{"formula": "Mg-In compound Mg7In2", "sg": "P-31m, trigonal", "xc": "MACE-MPA-0 (machine-learned potential)", "lowest q = 0 optical phonon frequency ν_opt (minus sign if imaginary) [1/cm]": 62.69}
{"formula": "Nb-Ru-Pt compound Nb5Ru6Pt", "sg": "Immm, orthorhombic", "xc": "PBEsol", "lowest q = 0 optical phonon frequency ν_opt (minus sign if imaginary) [1/cm]": 78.33}
{"formula": "Ru-Co-Ni-Al compound Ru2CoNiAl4", "sg": "I4/mmm, tetragonal", "xc": "PBEsol", "lowest q = 0 optical phonon frequency ν_opt (minus sign if imaginary) [1/cm]": 146.2}
{"formula": "Mg-Zr-Bi compound MgZr6Bi2", "sg": "P-62m, hexagonal", "xc": "PBEsol", "lowest q = 0 optical phonon frequency ν_opt (minus sign if imaginary) [1/cm]": 72.69}
{"formula": "Fe-Pd-Ni compound Fe4Pd4Ni5", "sg": "I4/m, tetragonal", "xc": "PET-OMat-S (machine-learned potential)", "lowest q = 0 optical phonon frequency ν_opt (minus sign if imaginary) [1/cm]": 95.67}
{"formula": "Hf5Rh4Cu", "sg": "P4/mmm", "xc": "PBEsol", "lowest q = 0 optical phonon frequency ν_opt (minus sign if imaginary) [1/cm]": 40.98}
{"formula": "nickel silicide (Ni5Si)", "sg": "P-62m, hexagonal", "xc": "PBEsol", "lowest q = 0 optical phonon frequency ν_opt (minus sign if imaginary) [1/cm]": 147.5}
{"formula": "Sr2SiO4 (strontium orthosilicate)", "sg": "P2_1/m, monoclinic", "xc": "rigid-ion Morse (force field)", "lowest q = 0 optical phonon frequency ν_opt (minus sign if imaginary) [1/cm]": 43.71}